First-principles data

r2SCAN run on Al2SrSiO3N2 (P2_12_12_1, orthorhombic) finished: bulk modulus = 126 GPa
r2SCAN run on La8Co2C (C2/m) finished: bulk modulus = 21 GPa
r2SCAN run on Al3RuLa (P6_3/mmc, hexagonal) finished: bulk modulus = 92 GPa
r2SCAN run on Al2GdSi2 (P-3m1, trigonal) finished: bulk modulus = 81 GPa
r2SCAN run on orthorhombic palladium monogermanide finished: bulk modulus = 137 GPa
r2SCAN run on Sc7Zr (Pmm2) finished: bulk modulus = 61 GPa
r2SCAN+U run on W3Ca2O8 (Cm, monoclinic) finished: bulk modulus = 147 GPa
r2SCAN run on HfNiAl2 (Cmcm) finished: bulk modulus = 145 GPa